{"formula": "a Ga dangling bond (backed by three N) near the interface of SiO2 on the polar faces of Al0.25Ga0.75N", "case": "0.6 Å into the Al0.25Ga0.75N from interface 1, the metal face, (0001), of Al0.25Ga0.75N against SiO2, total charge 0, reaction: among the atoms of Ga-H + H′2, a step that breaks Ga-H and H-H and forms Ga-O and H-H", "xc": "r2SCAN", "remark": "one path at one site in one model; the H2 is bound to the site; not checked against measurements", "energy of the reaction's starting structure, taking the isolated uncharged passivated site plus H2 in vacuum as zero [eV]": -0.30}
{"formula": "Ru/Si-terminated CsCl-type RuSi(110) precovered with 12.3 F per nm², with SiH4 adsorbed", "case": "cell cross-section 0.97 nm^2", "xc": "rev-vdW-DF2", "remark": "this method missed its lab check on clean surfaces; the surface itself rearranges; the layer rearranges into a lower form than its reference; an adsorbed state may be short-lived; only a state on top of the layer, and a chemisorbed one may have been missed; it may split as it lands; the layer has a lower arrangement that the search missed; may include a further rebuilding of the surface", "energy of adsorption (negative = exothermic) [eV]": -0.29}